First-principles data

r2SCAN-L run on monoclinic CaMgRh2Ge2 (#12), V_{Ca}^0, 24 atoms per supercell, pure elements as reference (remark: doubtful: it includes the strain energy of another functional's geometry) finished: E_f = 3.25 eV
DFT (r2SCAN) run on Zn4S3Te (P-4m2), neutral O interstitial, 32-atom cell, from the pure elements finished: E_f = -0.40 eV
DFT (r2SCAN) run on tetragonal NbVB (#139), v_{Nb}^0, 30 atoms per supercell, pure elements as reference finished: E_f = 5.96 eV
r2SCAN+rVV10 run on Cs2K2HgAs2 (R-3m), neutral Hg-on-As antisite, 28-atom cell, from the pure elements finished: E_f = 2.01 eV